First-principles data

Ga dangling bond (backed by two Sb and one O) with added H near the interface of Al2O3 on Ga-terminated GaSb(001), 0.0 Å inside GaSb from interface 1, the cation-terminated top GaSb (001) surface capped by Al2O3 by DFT-r2SCAN (remark: one site in one model; shallow levels aren't counted; a lower structure may be missing) -> charge state stable throughout the band gap of GaSb 0.00 e